Simulation summary

RbLuHf2O6 in Pmc21 was studied in r²SCAN, where its formation energy equals -3.46 eV per atom.
Ba2(OH)4·3H2O in Pm was studied in r2SCAN+rVV10, where its formation energy equals -1.53 eV per atom.
Within HSE06, KB3O5 in C2 is found to have a formation energy of -2.46 eV per atom. In the lab, K2B6O10 (phase not stated) shows a formation enthalpy of -1107.4 kcal/mol, or -2.6679 eV/atom (polycrystal, 298 K, solution calorimetry).
Within r²SCAN, In4SbAs3 in Pmm2 is found to have a formation energy of -0.34 eV per atom.
half-Heusler TiPdSb was studied in r²SCAN, where its formation energy equals -0.56 eV per atom.
KCr5Te8 in C2/m was studied in r²SCAN, where its formation energy equals -0.57 eV per atom.
InAl3P4 in P-43m was studied in HSEsol, where its formation energy equals -0.60 eV per atom.
Y2Cu3Zn14 in R-3m (no spin) was studied in r²SCAN, where its formation energy equals -0.30 eV per atom.
Within r2SCAN0, MgBeF4 in I41/a is found to have a formation energy of -3.68 eV per atom.
Within r²SCAN, SrAlGe in P-6m2 is found to have a formation energy of -0.56 eV per atom.
Within r2SCAN+rVV10, Cu2Mn3Te4 in P-42m is found to have a formation energy of -0.32 eV per atom.
Within r²SCAN, NiOs2O6 in P-31c is found to have a formation energy of -1.14 eV per atom.
LiH (lithium hydride) in P6_3/mmc was studied in PBE, where its formation energy equals -0.39 eV per atom. Experimentally, LiH (Fm-3m) has a formation enthalpy of -21.6 kcal/mol, or -0.468 eV/atom (298 K, calorimetry).
Within r²SCAN, ThOsPN in P4/nmm (treated as non-magnetic) is found to have a formation energy of -1.34 eV per atom.
NaTl2BiF6 in C2/c was studied in r2SCAN+rVV10, where its formation energy equals -2.41 eV per atom.
K2CoVF6 in I4/mmm was studied in r2SCAN+rVV10, where its formation energy equals -2.89 eV per atom.
Within r2SCAN+rVV10, CoFe2S6 in P2_1 is found to have a formation energy of -0.53 eV per atom.
Within r²SCAN, YMnCo4 in P6/mmm is found to have a formation energy of -0.11 eV per atom.
Within r2SCAN+U+rVV10, Fe(OH)2 in P21 is found to have a formation energy of -1.24 eV per atom. Measurements on Fe(OH)2 (P-3m1) find a formation enthalpy of -135.8 kcal/mol (298 K, precipitated).
MnTe2 (manganese ditelluride) in Pa-3 was studied in PBE, where its formation energy equals -0.10 eV per atom. In experiments on it, the formation enthalpy is -30 kcal/mol (298 K).
Within r²SCAN, Bi2HgF8 in C2/m is found to have a formation energy of -2.31 eV per atom.
Within r²SCAN, Mg2Ni5CuB in I4/mmm is found to have a formation energy of -0.20 eV per atom.
Ti2VO6 in P42/mnm was studied in PBE, where its formation energy equals -2.76 eV per atom.
Mn6Fe3Se10 in P2 was studied in r²SCAN, where its formation energy equals -0.69 eV per atom.